Ta3Mn8In (P3m1, No. 156) | r2SCAN | shear modulus μ 96.5 GPa | modulus of elasticity 221 GPa | lateral contraction ratio ν 0.15 | density 10.6 g cm⁻³ | bulk modulus of elasticity 104 GPa | universal anisotropy index A^U 0.04
Zr2Ni3Si5 (Ibam) | r2SCAN | shear modulus μ 61.7 GPa | modulus of elasticity 166 GPa | lateral contraction ratio ν 0.34 | density 6.01 g cm⁻³ | bulk modulus of elasticity 175 GPa | universal anisotropy index A^U 0.90
SrRh6SiSb3 (P-6m2, No. 187) | r2SCAN | shear modulus μ 73.1 GPa | modulus of elasticity 191 GPa | lateral contraction ratio ν 0.31 | density 9.54 g cm⁻³ | bulk modulus of elasticity 164 GPa | universal anisotropy index A^U 0.11
RbCO2N5 (Cc, No. 9) | r2SCAN | shear modulus μ 7.6 GPa | modulus of elasticity 19.6 GPa | lateral contraction ratio ν 0.29 | density 2.43 g cm⁻³ | bulk modulus of elasticity 14.8 GPa | universal anisotropy index A^U 1.5
TlMo2O2Cl7 (P-1, No. 2) | r2SCAN+U+rVV10 | shear modulus μ 8.2 GPa | modulus of elasticity 21.4 GPa | lateral contraction ratio ν 0.30 | density 3.96 g cm⁻³ | bulk modulus of elasticity 17.8 GPa | universal anisotropy index A^U 2.5
Pd2Cu3Zn3 (Pmmm) | r2SCAN | shear modulus μ 51.7 GPa | modulus of elasticity 139 GPa | lateral contraction ratio ν 0.35 | density 9.56 g cm⁻³ | bulk modulus of elasticity 153 GPa | universal anisotropy index A^U 1.3
FeRuTe4 (P2/m) | r2SCAN | shear modulus μ 76.7 GPa | modulus of elasticity 185 GPa | lateral contraction ratio ν 0.21 | density 8.32 g cm⁻³ | bulk modulus of elasticity 105 GPa | universal anisotropy index A^U 0.35
Ca2Zn (C2/m, No. 12) | r2SCAN | shear modulus μ 9.2 GPa | modulus of elasticity 24.5 GPa | lateral contraction ratio ν 0.33 | density 2.53 g cm⁻³ | bulk modulus of elasticity 23.9 GPa | universal anisotropy index A^U 3.2